Simulation summary

Q: What does r2SCAN + SOC give for electrons in CaBe2As2 (P-3m1) (remark: The undoped crystal's own electrons and holes change the coefficient by 10 μV/K or more up to 10¹⁸ per cm³ at 900 K, and the second set's often at heavier doping and lower temperature too. Those values hang on the gap, and on giving electrons and holes the same relaxation time. r2SCAN usually makes a gap too narrow. HSE06 gives these bands a gap of 1.14 eV)?
A: The Seebeck coefficient at 900 K (doping 1e+18 per cm³) is -498 μV/K, the Seebeck coefficient at 900 K (doping 1e+19 per cm³) is -516 μV/K, the Seebeck coefficient at 900 K (doping 1e+20 per cm³) is -322 μV/K and the Seebeck coefficient at 900 K (doping 1e+21 per cm³) is -131 μV/K.